Simulation summary

| Formula | Symmetry | Functional | Permittivity at 633 nm (ε1) | Permittivity at 633 nm (ε2) |
|---|---|---|---|---|
| B₄LuOs | Pbam | r2SCAN | 9.0 | 12 |
| MoNb | P4/nmm | r2SCAN | -3.9 | 27 |
| CaNi6Ga6 | Immm | r2SCAN | -9.6 | 16 |
| Fe₅RuTi₆ | Immm | r2SCAN | 22 | 36 |